First-principles data

AM05 run on Nb8C7N (P-3m1) (remark: doubtful: it includes the strain energy of another functional's geometry) finished: excess enthalpy over a mechanical mixture of P63/mmc NbN and P63/mmc NbC = -8.178 meV per atom